According to PBE+D3, AuAg (#227) has a mean density of states in a window of roughly ±0.4 eV centred on E_F of 0.312 states/eV per atom.
According to PBE+D3(BJ), Re2S3Se (#6) (constrained to the W2S3Se lattice) has a mean density of states in a window of roughly ±0.4 eV centred on E_F of 0.402 states/eV per atom.
At the DFT-r2SCAN level, Nb5MoC3N3 (#156) ((0001) biaxial strain, ε = -1.5%) shows a mean density of states in a window of roughly ±0.4 eV centred on E_F of 0.381 states/eV per atom, an E(ε) − E(0) of 10.93 meV atom⁻¹ and a mean biaxial stress (tension positive) of -10.82 GPa.
At the DFT-PBE level, InGa5N2As4 (#6) shows a mean density of states in a window of roughly ±0.4 eV centred on E_F of 0.111 states/eV per atom.
At the vdW-DF-cx level, ReMoO6 (P4/nmm) (-4.5% biaxial strain in the (001) plane) shows a mean density of states in a window of roughly ±0.4 eV centred on E_F of 0.177 states/eV per atom.
At the rSCAN level, MoB2 (#194) shows a mean density of states in a window of roughly ±0.4 eV centred on E_F of 0.268 states/eV per atom.
According to DFT-PBE, Sr3Co2S5Cl2 (#139) (remark: doubtful) has a mean density of states in a window of roughly ±0.4 eV centred on E_F of 0.567 states/eV per atom.
At the optB88-vdW level, HfTi4Se10 (#164) ((0001) biaxial strain, ε = -3.6%) shows a mean density of states in a window of roughly ±0.4 eV centred on E_F of 0.289 states/eV per atom, an E(ε) − E(0) of 26.25 meV atom⁻¹ and a mean biaxial stress (tension positive) of -5.157 GPa.
At the DFT-r2SCAN level, Ta4WTiC6 (#12) ((100) biaxial strain, ε = -1.2%) shows a mean density of states in a window of roughly ±0.4 eV centred on E_F of 0.305 states/eV per atom, an E(ε) − E(0) of 6.535 meV atom⁻¹ and a mean biaxial stress (tension positive) of -8.035 GPa.
According to DFT-PBE, Hf4Mo3C3N4 (#107) has a mean density of states in a window of roughly ±0.4 eV centred on E_F of 0.531 states/eV per atom.
According to DFT-PBEsol, Ag7In5 (#44) (+2.4% strain applied along the [100] axis) has a mean density of states in a window of roughly ±0.4 eV centred on E_F of 0.265 states/eV per atom and a uniaxial normal stress (compression negative) of 1.551 GPa.
According to DFT-r2SCAN, Fe3Co4Pt5 (Pmmm) has a mean density of states in a window of roughly ±0.4 eV centred on E_F of 0.597 states/eV per atom, a spin polarization ratio near the Fermi energy of -50.24 % and a maximum atom-resolved spin moment of 3.326 Bohr magnetons.
According to DFT-PBEsol, ZrMnSi (#62) (ferromagnetic (010) sheets with alternating magnetization) has a mean density of states in a window of roughly ±0.4 eV centred on E_F of 0.722 states/eV per atom, a maximum atom-resolved spin moment of 2.120 Bohr magnetons and an E − E_FM (FM-initialized reference) of 2.29 meV per Mn atom.
At the DFT-r2SCAN level, HfWN2 (#174) ((0001) biaxial strain, ε = +2.25%) shows a mean density of states in a window of roughly ±0.4 eV centred on E_F of 0.153 states/eV per atom, an E(ε) − E(0) of 22.57 meV atom⁻¹ and a mean biaxial stress (tension positive) of 13.84 GPa.
According to vdW-DF-C09, MnFe2Pd3Ni6 (#25) has a mean density of states in a window of roughly ±0.4 eV centred on E_F of 0.813 states/eV per atom, a spin polarization ratio near the Fermi energy of -40.02 % and a maximum atom-resolved spin moment of 3.341 Bohr magnetons.
According to PW91, FePt3 (#123) (at 1.5 gigapascals) has a mean density of states in a window of roughly ±0.4 eV centred on E_F of 0.991 states/eV per atom and a maximum atom-resolved spin moment of 3.152 Bohr magnetons. When FePt3 (Pm-3m) at ambient pressure is measured, the ordered moment is 3.3 μB (for Fe).
According to DFT-r2SCAN, Co2Si (#58) (constrained to the Pd2Si lattice) has a mean density of states in a window of roughly ±0.4 eV centred on E_F of 0.828 states/eV per atom, a spin polarization ratio near the Fermi energy of -56.61 % and a maximum atom-resolved spin moment of 1.556 Bohr magnetons.
At the PBE+D3(BJ) level, Zr4SSe6Te (P3m1) (+1% biaxial strain in the (0001) plane, other dimensions held) shows a mean density of states in a window of roughly ±0.4 eV centred on E_F of 0.164 states/eV per atom, an E(ε) − E(0) of 1.829 meV atom⁻¹ and a mean biaxial stress (tension positive) of 1.173 GPa.
At the DFT-r2SCAN level, Ni2Ge (Pnma) (-1% biaxial strain in the (100) plane) shows a mean density of states in a window of roughly ±0.4 eV centred on E_F of 0.445 states/eV per atom.
At the RPBE level, pyrite-type PtSb2 shows a mean density of states in a window of roughly ±0.4 eV centred on E_F of 0.170 states/eV per atom.
According to DFT-PBE, RuIr3O8 (C2/m) (+4.5% shear strain between [001] and [100]) has a mean density of states in a window of roughly ±0.4 eV centred on E_F of 0.472 states/eV per atom.
At the DFT-PBE level, RhCo2CuAl2 (#115) shows a mean density of states in a window of roughly ±0.4 eV centred on E_F of 0.983 states/eV per atom, a spin polarization ratio near the Fermi energy of -57.23 % and a maximum atom-resolved spin moment of 1.650 Bohr magnetons.
According to PW91, TiRuSi (#62) has a mean density of states in a window of roughly ±0.4 eV centred on E_F of 0.609 states/eV per atom.
At the DFT-PBE level, Hf3Ti5N8 (#47) shows a mean density of states in a window of roughly ±0.4 eV centred on E_F of 0.422 states/eV per atom.